amorphous InGaZnO_x (In/Ga/Zn molar ratio 4/2/3), O atom (bonded to 2 Ga and 1 Zn; 2.84 Å from the defect) at interstitial H (charge +1; as a hydroxyl; nearest metals Zn at 2.4 Å, In at 2.5 Å, Zn at 2.6 Å, In at 2.7 Å and Ga at 3.0 Å)
functional: HSE06 on r²SCAN geometries
remark: such values missed their lab check; a learned potential made the glass
¹⁷O quadrupolar coupling constant C_Q: 5.54 MHz

a-InGaZnO4 cooled at a rate of 270 × 10¹² K/s, O atom (bonded to 1 In and 2 Ga; to 2 In and 1 Ga without the defect; 2.38 Å from the defect) at an O vacancy (charge +2; the missing O was bonded to 1 In and 2 Ga; nearest metals Ga at 1.6 Å, Ga at 2.1 Å, In at 2.3 Å, In at 3.3 Å and Zn at 3.6 Å)
functional: r²SCAN
remark: such values missed their lab check; a learned potential made the glass; includes a lasting rearrangement of the glass
¹⁷O quadrupolar coupling constant C_Q: 4.11 MHz
η (EFG): 0.66

amorphous InGaZnO_x (In/Ga/Zn molar ratio 1/3/2), O atom (bonded to 1 In, 2 Ga and 1 Zn at 1.89 to 2.39 Å), no defects, quench #4
functional: HSE06 on r²SCAN geometries
remark: such values missed their lab check; a learned potential made the glass
¹⁷O quadrupolar coupling constant C_Q: -1.91 MHz

amorphous In-Ga-Zn oxide (In:Ga:Zn = 2:1:2), O atom (bonded to 2 In, 1 Ga and 1 Zn; 3.97 Å from the defect) at interstitial H (charge -1; as H on metal; nearest metals Ga at 1.7 Å, In at 1.9 Å, In at 3.0 Å, Ga at 3.0 Å and In at 3.2 Å)
functional: HSE06 on r²SCAN geometries
remark: such values missed their lab check; a learned potential made the glass; usually not the lowest form at this charge
¹⁷O quadrupolar coupling constant C_Q: 3.05 MHz

amorphous InGaZnO_x (In/Ga/Zn molar ratio 1/1/4), O atom (bonded to 1 In and 3 Zn; 2.79 Å from the defect) at an O vacancy holding one H (charge -1; as H on metal; the missing O was bonded to 1 In, 1 Ga and 1 Zn; nearest metals Ga at 2.0 Å, In at 2.1 Å, Zn at 2.4 Å, In at 3.2 Å and Zn at 3.5 Å)
functional: r²SCAN
remark: such values missed their lab check; a learned potential made the glass; it may ionize in a larger cell; metals trap two of the electrons, and in HSE06 such forms are almost never as stable as charge +1
¹⁷O quadrupolar coupling constant C_Q: -0.81 MHz
η (EFG): 0.71

amorphous InGaO_x (In/Ga = 1/1), O atom (bonded to 2 In and 1 Ga at 1.80 to 2.13 Å), no defects, quench #4
functional: LAK on r²SCAN geometries
remark: such values missed their lab check; a learned potential made the glass
¹⁷O quadrupolar coupling constant C_Q: 5.11 MHz

a-In2O3, O atom (bonded to 4 In at 2.11 to 2.24 Å), no defects, quench #2
functional: r²SCAN with semicore states
remark: such values missed their lab check; a learned potential made the glass
¹⁷O quadrupolar coupling constant C_Q: 2.49 MHz

amorphous InGaZnO_x (In/Ga/Zn molar ratio 3/1/2), O atom (bonded to 2 In and 1 Ga at 1.80 to 2.24 Å), no defects, quench #3
functional: HSE06 on r²SCAN geometries
remark: such values missed their lab check; a learned potential made the glass
¹⁷O quadrupolar coupling constant C_Q: 5.25 MHz

amorphous GaZnO_x (Ga/Zn = 2/1), O atom (bonded to 2 Ga and 1 Zn at 1.85 to 1.99 Å), no defects, quench #2
functional: HSE06 on r²SCAN geometries
remark: such values missed their lab check; a learned potential made the glass
¹⁷O quadrupolar coupling constant C_Q: 5.54 MHz

amorphous InGaZnO_x (In/Ga/Zn molar ratio 2/1/1), O atom (bonded to 2 In and 1 Ga; to 3 In and 1 Ga without the defect; 3.88 Å from the defect) at an O vacancy (charge +2; the missing O was bonded to 2 In and 1 Ga; nearest metals In at 2.3 Å, Ga at 2.4 Å, In at 2.4 Å, In at 2.7 Å and Ga at 3.5 Å)
functional: HSE06 on r²SCAN geometries
remark: such values missed their lab check; a learned potential made the glass; includes a lasting rearrangement of the glass; the sign means little, as η is near 1
¹⁷O quadrupolar coupling constant C_Q: 5.21 MHz

amorphous InGaO_x (In/Ga = 2/1), O atom (bonded to 1 In and 2 Ga; to 1 In and 3 Ga without the defect; 3.64 Å from the defect) at interstitial H (charge -1; as a hydroxyl; nearest metals In at 2.4 Å, In at 2.5 Å, In at 2.6 Å, Ga at 2.8 Å and In at 3.1 Å)
functional: LAK on r²SCAN geometries
remark: such values missed their lab check; a learned potential made the glass; the structure isn't a minimum in HSE06; it may ionize in a larger cell; metals trap two of the electrons, and in HSE06 such forms are almost never as stable as charge +1
¹⁷O quadrupolar coupling constant C_Q: -2.80 MHz

amorphous InZnO_x (In/Zn = 1/5), O atom (bonded to 3 Zn; to 4 Zn without the defect; 2.82 Å from the defect) at an O vacancy holding one H (charge +1; as H on metal; the missing O was bonded to 4 Zn; nearest metals Zn at 1.8 Å, Zn at 1.8 Å, Zn at 2.4 Å, Zn at 2.9 Å and Zn at 3.1 Å)
functional: r²SCAN
remark: such values missed their lab check; a learned potential made the glass
¹⁷O quadrupolar coupling constant C_Q: -2.55 MHz
η (EFG): 0.64

amorphous InGaZnO_x (In/Ga/Zn molar ratio 3/2/1), O atom (bonded to 1 In, 2 Ga and 1 Zn; to 1 In, 1 Ga and 1 Zn without the defect; 2.60 Å from the defect) at interstitial H (charge -1; as H on metal; nearest metals Ga at 1.6 Å, In at 2.5 Å, In at 2.7 Å, Ga at 3.2 Å and Ga at 3.3 Å)
functional: HSE06 on r²SCAN geometries
remark: such values missed their lab check; a learned potential made the glass; usually not the lowest form at this charge; includes a lasting rearrangement of the glass
¹⁷O quadrupolar coupling constant C_Q: 2.86 MHz

amorphous InGaZnO_x (In/Ga/Zn molar ratio 3/1/1), O atom (bonded to 3 In and 1 Zn at 2.01 to 2.15 Å), no defects, quench #4
functional: r²SCAN with semicore states
remark: such values missed their lab check; a learned potential made the glass
¹⁷O quadrupolar coupling constant C_Q: -1.29 MHz

amorphous InGaZnO_x (In/Ga/Zn molar ratio 4/1/1), O atom (bonded to 2 In and 2 Ga; 3.27 Å from the defect) at an O vacancy (charge 0; the missing O was bonded to 2 In and 2 Ga; nearest metals Ga at 1.5 Å, Ga at 1.7 Å, In at 2.3 Å, In at 2.4 Å and Ga at 3.4 Å)
functional: HSE06 on r²SCAN geometries
remark: such values missed their lab check; a learned potential made the glass; the structure isn't a minimum in HSE06
¹⁷O quadrupolar coupling constant C_Q: 4.50 MHz

amorphous InZnO_x (In/Zn = 1/2), O atom (bonded to 3 In and 1 Zn at 2.02 to 2.20 Å), no defects, quench #2
functional: r²SCAN with semicore states
remark: such values missed their lab check; a learned potential made the glass
¹⁷O quadrupolar coupling constant C_Q: -2.11 MHz

amorphous In-Zn oxide (In:Zn = 1:3), O atom (neighbours Zn at 1.88 Å (which has 3 O), Zn at 2.05 Å (4 O), Zn at 2.06 Å (4 O), In at 2.19 Å (6 O); 3.36 Å from the defect) at an O vacancy holding one H (charge +1; as H on metal; the missing O was bonded to 1 In and 3 Zn; nearest metals Zn at 1.9 Å, Zn at 1.9 Å, Zn at 2.5 Å, In at 2.7 Å and In at 3.3 Å)
functional: HSE06 on r²SCAN geometries
remark: such values missed their lab check; a learned potential made the glass; the structure isn't a minimum in HSE06
¹⁷O quadrupolar coupling constant C_Q: -2.54 MHz
η (EFG): 0.73

amorphous In-Ga-Zn oxide (In:Ga:Zn = 1:3:6), O atom (bonded to 1 Ga and 2 Zn; to 1 Ga and 3 Zn without the defect; 2.74 Å from the defect) at an O vacancy (charge +2; the missing O was bonded to 1 Ga and 3 Zn; nearest metals Zn at 2.0 Å, Zn at 2.5 Å, Zn at 2.7 Å, Ga at 2.8 Å and Ga at 3.1 Å)
functional: HSE06 on r²SCAN geometries
remark: such values missed their lab check; a learned potential made the glass; includes a lasting rearrangement of the glass
¹⁷O quadrupolar coupling constant C_Q: 4.31 MHz

a-Ga2O3, O atom (bonded to 3 Ga at 1.83 to 1.90 Å) (the lower in coupling of 2 such), no defects, quench #4
functional: LAK on r²SCAN geometries
remark: such values missed their lab check; a learned potential made the glass
¹⁷O quadrupolar coupling constant C_Q: 4.60 MHz

amorphous InZnO_x (In/Zn = 1/1), O atom (bonded to 1 In and 3 Zn; 3.93 Å from the defect) at an O vacancy holding two H (charge 0; as two H on metals; the missing O was bonded to 3 In and 1 Zn; nearest metals Zn at 1.9 Å, In at 2.1 Å, In at 2.2 Å, In at 2.7 Å and Zn at 3.2 Å)
functional: HSE06 on r²SCAN geometries
remark: such values missed their lab check; a learned potential made the glass; the sign means little, as η is near 1
¹⁷O quadrupolar coupling constant C_Q: 2.72 MHz

amorphous InGaZnO_x (In/Ga/Zn molar ratio 1/2/1), O atom (bonded to 1 In and 2 Ga; 3.62 Å from the defect) at an O vacancy holding one H (charge -1; as H on metal; the missing O was bonded to 1 Ga and 3 Zn; nearest metals Zn at 1.7 Å, Zn at 1.8 Å, Zn at 2.3 Å, Ga at 2.8 Å and In at 3.5 Å)
functional: LAK on r²SCAN geometries
remark: such values missed their lab check; a learned potential made the glass; metals trap two of the electrons, and in HSE06 such forms are almost never as stable as charge +1
¹⁷O quadrupolar coupling constant C_Q: 5.17 MHz

amorphous In-Zn oxide (In:Zn = 5:1), O atom (bonded to 2 In and 2 Zn at 2.00 to 2.17 Å), defect-free, quenched sample 2
functional: r²SCAN with semicore states
remark: such values missed their lab check; a learned potential made the glass
¹⁷O quadrupolar coupling constant C_Q: -1.83 MHz

amorphous InGaZnO_x (In/Ga/Zn molar ratio 2/2/1), O atom (bonded to 2 In and 1 Ga; 3.66 Å from the defect) at interstitial H (charge -1; as H on metal; nearest metals In at 1.9 Å, In at 2.0 Å, Ga at 2.6 Å, Ga at 3.1 Å and In at 3.1 Å)
functional: LAK on r²SCAN geometries
remark: such values missed their lab check; a learned potential made the glass; usually not the lowest form at this charge
¹⁷O quadrupolar coupling constant C_Q: 4.17 MHz